Computed values

* Mo2CrIr5 (space group Amm2, No. 38): r²SCAN average Bader volume per Mo atom 12.2 Å³, average Bader volume per Cr atom 9.2 Å³, average Bader volume per Ir atom 16.1 Å³